{"formula": "CoO5Pr2Sr", "sg": "I4/mcm", "xc": "PBE+U", "formation enthalpy [eV atom⁻¹]": -3.0}
{"formula": "Ca2O6ReTi", "sg": "Fm-3m", "xc": "MACE-MPA-0 (machine-learned potential)", "lowest Γ-point phonon frequency excluding acoustic modes (imaginary reported as negative) [cm^-1]": -191.7}
{"formula": "silica", "sg": "Fddd", "experiment": "SiO2 (α-quartz, P3121): formation enthalpy -911 kJ/mol (298 K)", "xc": "PBE", "formation enthalpy [eV atom⁻¹]": -2.8}
{"formula": "CdCl2-type cadmium bromide", "experiment": "band gap 4.5 eV", "xc": "r²SCAN+D3(BJ)", "theoretical smallest valence-to-conduction band gap at the same k-point [eV]": 3.606}